DFT results

When In_Ir in a-Ir45Ta55 (unweighted average over sites) is calculated with PBEsol on r²SCAN geometries (remark: the same calculation in r2SCAN missed its lab check; a learned potential made the glass; some hops end in hardly any well; only 2 sites gave a value; sites were chosen for an easy hop of the host's atom), the Ea(vacancy hop) − Ea(Ir self-hop), from barrier difference minus vacancy binding is -0.65 eV.